Simulation summary

formula  space group  case  functional  remark  result
Pt5V4Ti  P4/mmm  (110) face, 3.8 Å film  PBEsol  -  work function 4.63 eV
NiRhY4  C2/c  -  r2SCAN  -  volume 24.9 Å³/atom
IrRh4Al5  P4/mmm  neutral Al-on-Ir antisite, 40-atom cell  HSE06  -  density of states within about 0.4 eV of the Fermi level 0.219 states/eV per atom
Al4PtCo2Ru  Cmmm  neutral Pt antisite on the Ru site, 32-atom cell  PBEsol  -  density of states within about 0.4 eV of the Fermi level 0.379 states/eV per atom; spin polarisation near the Fermi level 7.73 %; net spin moment of the cell 2.383 μB; largest spin moment on one atom 0.464 μB
PtTaS2Se2  Cm  nanosheet, 2 layers  rVV10  -  theoretical band gap 0.00 eV
SnPb5SeS5  Pm  -  r2SCAN  -  formation energy -0.63 eV/atom
InTiHfN  P-3m1  (10-10) face, 8.2 Å film  PBEsol  -  density of states within about 0.2 eV of the Fermi level 0.841 states/eV per atom
Sn2Si3C2Ge3  C2  Ga substituting for Sn, 1 in 6  HSE06  doubtful: the k-mesh, or the interpolation on it, may be too coarse  theoretical widest gap near the Fermi level 0.461 eV
Pt3IrCa2Si4  C222  -  HSE06  -  density of states within about 0.4 eV of the Fermi level 0.264 states/eV per atom
GaMg2  P-62m  Ca incorporated on the Mg sublattice (13-fold site), 1 in 18  TM  doubtful: it includes the strain energy of another functional's geometry  substitution energy -0.51 eV
AlZn3Ca2  Cm  (010) face, 6.7 Å film  HSE06  -  density of states within about 0.2 eV of the Fermi level 0.468 states/eV per atom
YHBrI  P63mc  nanosheet, 2 layers  HSE06+D3  -  cleavage energy 0.17 J/m2